Calculated properties

Within LAK on r2SCAN geometries, a Zn atom (neighbours O at 1.89, 1.94 and 2.03 Å; nearest metal Zn at 2.83 Å; 1.94 Å from the defect) at an O vacancy (charge +1; the missing O was bonded to 1 Ga and 2 Zn; nearest metals Ga at 1.8 Å, Zn at 1.9 Å, Zn at 2.0 Å, Zn at 3.2 Å and Ga at 3.2 Å) in non-crystalline Ga-Zn oxide of metal composition Ga:Zn = 1:5 (remark: not checked against measurements; a learned potential made the glass; the isotropic part lacks core polarization; this form is never the stable one in HSE06) is found to have a ⁶⁷Zn isotropic hyperfine parameter A$_{iso}$ of 110 MHz, a principal value of A(⁶⁷Zn) with the smallest magnitude of 101 MHz, a principal ⁶⁷Zn hyperfine coupling constant of intermediate magnitude of 104 MHz and a largest-magnitude ⁶⁷Zn A-tensor principal component of 124 MHz.

Within LAK on r2SCAN geometries, a Zn atom (neighbours O at 1.86, 1.88 and 1.91 Å; nearest metal Ga at 3.06 Å; 4.62 Å from the defect) at an O vacancy (charge +1; the missing O was bonded to 1 Ga and 2 Zn; nearest metals Ga at 1.8 Å, Zn at 2.6 Å, Zn at 2.8 Å, In at 3.0 Å and Ga at 3.7 Å) in low-density a-InGaZnO$_{4}$ (ρ = 4.75 g/cm³) (remark: not checked against measurements; a learned potential made the glass; the isotropic part lacks core polarization; this form is never the stable one in HSE06) is found to have a ⁶⁷Zn isotropic hyperfine parameter A$_{iso}$ of 18.2 MHz, a principal value of A(⁶⁷Zn) with the smallest magnitude of 17.3 MHz, a principal ⁶⁷Zn hyperfine coupling constant of intermediate magnitude of 18.0 MHz and a largest-magnitude ⁶⁷Zn A-tensor principal component of 19.4 MHz.